Simulation summary

* monoclinic Co<sub>2</sub>CuZr<sub>2</sub> (space group C2/c): PBEsol volume per atom 15 Å³/atom
* Pr2O2S (space group P-3m1), +1.5% biaxial strain in the (11-20) plane: PBEsol volume per atom 18 Å³/atom
* cubic MgNi<sub>2</sub>Zr (space group Fm-3m): PET-OMat-S (machine-learned potential) volume per atom 15 Å³/atom
* rhombohedral CoCu<sub>6</sub> (space group R-3m): EAM (force field) Hill-averaged shear modulus G<sub>H</sub> 51.36 GPa, isotropic Young's modulus in the Voigt–Reuss–Hill (VRH) scheme 136.8 GPa, elastic stiffness coefficient c<sub>11</sub> 229.8 GPa, elastic stiffness coefficient c<sub>12</sub> 102.2 GPa, elastic stiffness coefficient c<sub>13</sub> 80.81 GPa, elastic stiffness coefficient c<sub>33</sub> 237.8 GPa
* trigonal Bi<sub>2</sub>SbTe<sub>3</sub> (space group P-3m1), uniaxial strain ∥ [0001]: -3%: vdW-DF3-opt1 strain energy 3.685 meV per atom, applied uniaxial stress (σ > 0 for tension) -1.115 GPa
* tetragonal In<sub>7</sub>NP<sub>6</sub> (space group I-4m2): r2SCAN effective mass of electrons 0.06 m_e
* SrOsFeO6 (space group P-31m): PBEsol (remark: not the ground state) volume per atom 13 Å³/atom
* tetragonal AlP<sub>3</sub>Ta<sub>8</sub> (space group P422): SevenNet-l3i5 (machine-learned potential) Hill-averaged shear modulus G<sub>H</sub> 69.70 GPa, isotropic Young's modulus in the Voigt–Reuss–Hill (VRH) scheme 188.6 GPa, elastic stiffness coefficient c<sub>11</sub> 302.3 GPa, elastic stiffness coefficient c<sub>12</sub> 172.0 GPa, elastic stiffness coefficient c<sub>13</sub> 181.3 GPa, elastic stiffness coefficient c<sub>33</sub> 255.0 GPa
* AlGaS2Se (space group Cm): r2SCAN formation energy -1.0 eV atom⁻¹
* rhombohedral Co<sub>3</sub>Ga<sub>2</sub>Sn<sub>2</sub> (space group R-3m): r2SCAN formation energy 0.0 eV atom⁻¹
* hexagonal AlGdPd: r2SCAN volume per atom 20 Å³/atom
* monoclinic C<sub>4</sub>MoNb<sub>2</sub>Ta (space group Cm): PET-OMat-S (machine-learned potential) Hill-averaged shear modulus G<sub>H</sub> 170.2 GPa, isotropic Young's modulus in the Voigt–Reuss–Hill (VRH) scheme 427.1 GPa, Poisson's ratio (Voigt–Reuss–Hill average) 0.254, isotropic aggregate V<sub>P</sub> 7.374 km s⁻¹, polycrystalline transverse sound velocity 4.232 km s⁻¹, Debye characteristic temperature from elastic data 626.4 K
* GaTeS (space group P21/c): PET-OMAD-S (machine-learned potential) (remark: without LO-TO splitting) highest phonon wavenumber at q = 0 (without LO–TO splitting) 338 cm-1
* trigonal H<sub>6</sub>LiMnRb<sub>2</sub> (space group P-3m1): PET-OMat-S (machine-learned potential) (remark: without LO-TO splitting) highest phonon wavenumber at q = 0 (without LO–TO splitting) 1544 cm-1
* C46H54Si2 (space group P-1), at 2 GPa: HSE06+D3(BJ) effective mass of electrons 2.52 m_e
* Pt₆FeIr (space group P3̄m1, #164): MACE-MPA-0 (machine-learned potential) Hill-averaged shear modulus G<sub>H</sub> 70.92 GPa, isotropic Young's modulus in the Voigt–Reuss–Hill (VRH) scheme 194.0 GPa, elastic stiffness coefficient c<sub>11</sub> 387.9 GPa, elastic stiffness coefficient c<sub>12</sub> 203.5 GPa, elastic stiffness coefficient c<sub>13</sub> 165.6 GPa, elastic stiffness coefficient c<sub>33</sub> 361.5 GPa